Computed values

wurtzite aluminum nitride (#186), O_N–O_N pair, charge +1, spin 1/2, about Cs symmetry, nucleus: N with 4 Al at 1.88 Å, 3.59 Å from the atom with the most spin
functional: DFT-HSE06
remark: this charge is never the stable one
a_iso(¹⁴N): 37.4 MHz
¹⁴N anisotropic hyperfine constant b (A∥ = a + 2b): 3.02 MHz
¹⁴N nuclear quadrupole coupling constant: 0.14 MHz
EFG asymmetry (V_xx − V_yy)/V_zz: 0.40
local spin population from Voronoi analysis: 0.075 electrons
PAW-sphere s spin population of the atom: 0.012 electrons